Simulation summary

## LiBSe2 (I-42d), at 3 GPa
r²SCAN results
volume: 17 Å³/atom

## AlGaMn (P4_2/mmc)
SevenNet-l3i5 (machine-learned potential) results
lowest optical phonon at the zone centre (negative if imaginary): 97.07 cm⁻¹

## Cs3Fr3H2Br4 (C2/m)
r²SCAN results
mean distance from the Br site to its 6 nearest neighbours: 3.661 Å

## AlB2-type ScB2, +1.6% biaxial strain in the (0001) plane
HSE06 results
density of states within about 0.2 eV of the Fermi level: 0.216 states/eV per atom
mean Fermi velocity: 7.439 10⁵ m/s
energy relative to the unstrained cell: 8.756 meV/atom
mean in-plane stress, positive in tension: 8.553 GPa